Simulation summary

Formula	Symmetry	System	Method	Remark	Result
α-aluminum oxide	-	H–Hf defect pair (H(i)–Hf(Al)), charge -2, C1 symmetry, local vibrational mode: the 3rd highest of 3, a bend or wag of H across its bonds to Al and Hf	PBEsol at r2SCAN's lattice	-	harmonic frequency 1056 cm⁻¹
β-gallium(III) oxide	-	Ga-site Zn (Zn(Ga)), charge 0, spin 1/2, on the Ga site with 4 O at a mean 1.84 Å, about Cs symmetry, nucleus: Ga with 6 O at 1.93 to 2.14 Å, 4.7 Å from the atom with the most spin, mean of 2 alike	PBEsol on HSE06 geometries	-	nuclear quadrupole coupling constant (NQCC) of gallium-69 12.2 MHz; Voronoi spin population of the atom 0.000 electrons
BP	F-43m	Lomer edge dislocation, Burgers vector 1/2⟨110⟩, line along ⟨110⟩, glide plane (001), core structure: 5/7 ring, dipole array with cores 15 Å apart	r2SCAN meta-GGA	not checked against measurements; depends a little on where the elastic correction puts the line; the crystal between the cell's cores is strongly sheared	average dislocation core energy of the B-core and P-core dislocations, core cutoff radius b 0.383 eV/Å
pristine MgO(100) surface	-	reaction Hf(NMe2)4 → Hf(NMe2)3* + NMe2* (dissociative adsorption), 1.41 nm² cell	ωB97M-V//r2SCAN+rVV10	not checked against measurements	pre-reaction adsorption energy, negative when bound -2.02 eV